r2SCAN run on ZrTaRu2 (P4/mmm) finished: product of resistivity and electron mean free path along the least favourable axis = 9.69 ×10⁻¹⁶ Ω m², spin polarisation of the current = 14 %
r2SCAN run on CaAg3Zn (I4mm) finished: product of resistivity and electron mean free path along the least favourable axis = 14.4 ×10⁻¹⁶ Ω m²